{"formula": "AgMg2InSe4", "sg": "I-42m", "case": "vacant magnesium site, in the growth that favours it most", "xc": "r²SCAN+rVV10 with HSE06 band edges", "remark": "further charges may be stable", "formation energy (E_F = E_g/2) [eV]": 1.57}
{"formula": "Bi3Ga5O12", "sg": "Ia-3d", "case": "gallium-on-bismuth antisite defect, in the growth that favours it most", "xc": "r²SCAN with HSE06 band edges", "remark": "further charges may be stable", "formation energy in the 0 charge state with the Fermi level at the valence band maximum [eV]": 1.78, "formation energy in the -1 charge state with the Fermi level at the valence band maximum [eV]": 5.25, "formation energy in the -2 charge state with the Fermi level at the valence band maximum [eV]": 8.22}
{"formula": "ZnWO4", "sg": "P2/c", "case": "interstitial Zn", "xc": "r²SCAN with HSE06 band edges", "remark": "further charges may be stable", "number of unpaired spins in charge state +2": 0.00, "number of unpaired spins in charge state +1": 1, "number of unpaired spins in charge state 0": 0.00}
{"formula": "ScTe", "sg": "P63/mmc", "case": "(10-11) slab, outermost layer half a layer of Te, subsurface Te and Sc", "xc": "r2SCAN", "surface energy per unit area [J/m2]": 0.70}
{"formula": "wurtzite AlN", "sg": "P63mc", "case": "Zn on Al's site next to a vacancy of Al", "xc": "HSE06", "remark": "Zn_Al–v_Al(+1) can rearrange into a lower defect; Zn_Al–v_Al can rearrange into a lower defect; shallow levels aren't counted", "highest stable charge state q_max [e]": 1}
{"formula": "Cs2CoO3", "sg": "Cmce", "case": "(010) surface, ending in Cs over O", "xc": "r²SCAN+U", "sphere-integrated magnetisation of the outermost oxygen atoms [μB]": 0.49, "sphere-integrated magnetisation of the outermost cobalt atoms [μB]": 2.84}
{"formula": "Mo2Ga2C", "sg": "P63/mmc", "case": "dilute Cu solute", "xc": "r2SCAN", "remark": "it replaces Ga; with a chemical potential of -0.18 eV for the replaced atom", "solution energy relative to the elemental solute [eV]": 1.20}
{"formula": "zircon (ZrSiO4)", "case": "complex formed by phosphorus replacing silicon and lanthanum replacing zirconium", "xc": "PBE0", "ε(+1/0) − E_v [eV]": 0.63, "ε(0/-2) − E_v [eV]": 6.20}
{"formula": "chalcopyrite In0.5Al0.5As", "case": "tin replacing indium, in the growth that favours it most", "xc": "r²SCAN+rVV10 with HSE06 band edges", "remark": "further charges may be stable", "formation energy (E_F = E_g/2) [eV]": 0.15}
{"formula": "CrB-type TaB", "case": "boron diffusion via vacancies, path: the easiest", "xc": "r²SCAN on a learned potential's paths", "migration energy ΔE_m [eV]": 1.59}
{"formula": "WCo3", "sg": "P-6m2", "case": "(10-11) slab, outermost layer Co, subsurface W and, on the other side, outermost layer Co, subsurface Co and W", "xc": "r2SCAN", "average surface energy of the two slab faces [J/m2]": 2.24, "mean direction-averaged surface stress (tensile positive) [N/m]": 2.6}
{"formula": "Pd0.492Cu0.508", "sg": "Fm-3m", "case": "random alloy", "xc": "r2SCAN", "V/N [Å3/atom]": 13.3}
{"formula": "C8H20Cl4N2Pb", "sg": "P21/c", "case": "O on Cl's site, site 4e at 0.23 0.07 0.15", "xc": "r²SCAN+rVV10 with HSE06 band edges", "remark": "further charges may be stable; By its imaginary polar vibration the perfect crystal would distort at 0 K, and these numbers are for the undistorted form", "ε(0/-1) − E_v [eV]": 1.00, "E_c − ε(0/-1) [eV]": 2.89}
{"formula": "Ag3MgF6", "sg": "P21/c", "case": "(010) slab, outermost layer half a layer of F, subsurface half a layer of F, Ag, F, AgMg, F, Ag, 2 F, 2 F and Ag, from the bulk band edges", "xc": "r2SCAN", "VBM depth below vacuum [eV]": 7.05}
{"formula": "PrZnSbO", "sg": "P4/nmm", "case": "(101) slab, outermost layer Pr, subsurface ZnO, from the bulk band edges", "xc": "r2SCAN", "remark": "4f levels left out", "conduction band minimum below the vacuum level [eV]": 2.49}
{"formula": "ScVxP1−xO4 (x = 0.25)", "sg": "I41/amd", "case": "random alloy", "xc": "r2SCAN", "mixing enthalpy [meV atom⁻¹]": 4.1, "solid-solution interaction parameter W [eV per shared site]": 0.132, "ρ_calc [g/cm^3]": 3.72, "excess volume over the linear Vegard interpolation between end members [%]": 0.0}